Computed values

Compound  Symmetry  Functional  Calculated E$_{gap}$ with SO coupling [eV]
TaCoGa5  P4/mmm  r²SCAN  0.00
La$_3$Ag$_2$Sn$_4$  C2/m, monoclinic  r²SCAN  0.00
Y$_2$IrPd  P4/mmm, tetragonal  r²SCAN  0.00
AuSn$_4$Te$_5$  I4/mmm, tetragonal  r2SCAN+rVV10  0.00
La$_8$GaBi$_5$  I-4, tetragonal  r2SCAN+rVV10  0.00
MgCuAu3  C2/c  r²SCAN  0.00
HfRuRhIn  F-43m, cubic  HSE  0.00
ordered YTe$_{0.75}$S$_{0.25}$  Cmmm, orthorhombic  HSE  0.00
SnTe$_5$  C2/m, monoclinic  HSE  0.00
RbPb$_2$F$_7$  Cmmm, orthorhombic  r²SCAN  0.00
Ca$_3$Pt$_7$Al$_2$  R-3m, rhombohedral  r²SCAN  0.00
La$_2$Rh$_2$Au  P4/mbm, tetragonal  r²SCAN  0.00